1. Mg2HfAs (Pbcm): r²SCAN+rVV10 ΔEf -0.51 eV/atom
2. PtSi2O6 (I4/mmm): DFT (r2SCAN) ΔEf -1.93 eV/atom
3. CrNCl (Pmmn): r²SCAN+rVV10 ΔEf -0.88 eV/atom
4. Cu2ZnNiO5 (P-1): r²SCAN+U ΔEf -0.95 eV/atom
5. K8SrCdW4ReO20(AsO4) (P1): hybrid DFT (HSE06) ΔEf -2.08 eV/atom
6. ZrMnP2S (Pmmn): r²SCAN+rVV10 ΔEf -1.04 eV/atom
7. LaNbS3 (Pnma): r²SCAN+rVV10 ΔEf -1.82 eV/atom
8. AlSnTaO6 (P321): r²SCAN+rVV10 ΔEf -2.81 eV/atom
9. LiNbCrB6 (P63/mmc): DFT (r2SCAN) ΔEf -0.49 eV/atom
10. ordered In0.5GaAl0.5O3 (C2/c): DFT (r2SCAN) ΔEf -2.31 eV/atom
11. Ca2OTe (Cmcm): DFT (r2SCAN) ΔEf -2.46 eV/atom
12. BaHfAg4 (Pmma): DFT (r2SCAN) ΔEf -0.16 eV/atom